Computed values

[DFT (r2SCAN)] La2Cu2In in P4/mbm: mass per unit volume = 7.11 g cm⁻³, energy relative to competing phases = 2 meV per atom, cohesion energy = 3.98 eV atom⁻¹, N(E_F) = 0.69 per eV per atom
[DFT (r2SCAN)] pyrite-type CdS2: compression modulus = 67 GPa
[hybrid DFT (HSE06)] LiLuMo2O8 in I-4: calculated minimum direct band gap = 4.62 eV, mass per unit volume = 5.82 g cm⁻³, energy relative to competing phases = 72 meV per atom [observed: LiLuMo2O8 (scheelite-type, I41/a): band gap = 3.58 eV]
[DFT (r2SCAN)] Mg2HfZr3N6 (10-18) surface in P6_3/mmc: work function = 3.51 eV
[DFT (r2SCAN)] PbGa2Al2O7 in C2/c: mass per unit volume = 5.13 g cm⁻³, cohesion energy = 5.39 eV atom⁻¹
[HSEsol] ZnBeTe2 in I-42d: high-frequency dielectric constant = 7.22, frequency of the softest optical mode at the Brillouin-zone center = 70 cm⁻¹, highest Γ-point phonon frequency including LO–TO splitting = 488 cm⁻¹
[r2SCAN, for the best-conducting or the mean polarisation] Na2Li2NbO4 in P2/c: E_pl of the lowest plasmon mode (best-conducting or average polarization) = 1.89 eV
[DFT (r2SCAN)] Co4Rh2O9 in P-3c1: compression modulus = 268 GPa